Formula; Symmetry; System; Theory; Calculated band gap [eV]
AuAsTe4; C2/m; -; HSE12s; 0.00
Zr-Nb-Rh compound Zr6NbRh5; Immm; -; HISS; 0.00
MnFe2Ge (manganese iron germanide); Fm-3m; (1 1 0) surface, 4.0 Å thin film; PBEsol+DMFT; 0.00
Ag2Cr2TiSe6 (silver chromium titanium selenide); P-31m; -; HSE06; 0.81